Simulation summary

HISS run on peroxide O-O bond arising from self-trapping of holes (net charge +2) in the amorphous InGaZnO₄ network, on atoms up to a few Å from an O site at the VB top, whose original bonds to Zn measured 1.89, 1.98, 2.00 and 2.00 Å (remark: a learned potential made the glass; not checked against measurements, and a related check on crystals missed; a single hole may be bound too weakly; one site in one model) finished: effective electron–electron correlation energy U = -1.00 eV